Calculated properties

Formula	Space group	Case	Theory	Remark	Surface energy [J/m2]
tetragonal Ir8Co(100)	I4/mmm, #139	8.0-Å-thick slab	CHGNet 0.3.0 (machine-learned potential)	-	2.05
tetragonal cerium dicarbide(110)	-	13.1-Å-thick slab	MS1	doubtful: it includes the strain energy of another functional's geometry	0.72